[r2SCAN meta-GGA] Nb₆O₃Si₂C [C2]: atomic volume = 13.0 Å3/atom
[rev-vdW-DF2] TaNiSi2 [Pmn21], (100) surface, 4.1 Å film: electronic density of states near the Fermi level (within about 0.2 eV) = 0.601 states/eV per atom
[r2SCAN+rVV10] V₂Bi₂O₇Cl [P1], pair arrangement: intermediate: total spin magnetic moment of the cell = 2 μ_B, largest on-site spin moment = 0.699 μ_B
[DFT (PBEsol)] AlIn₂Y₂N₅ [C2/m]: cell parameter a = 5.717 Å, lattice parameter b = 3.303 Å, lattice parameter c = 13.27 Å, mass density = 6.756 g cm⁻³, mean distance to the closest neighbouring atom = 2.295 Å, average distance from Al to its 6 nearest neighbors = 2.205 Å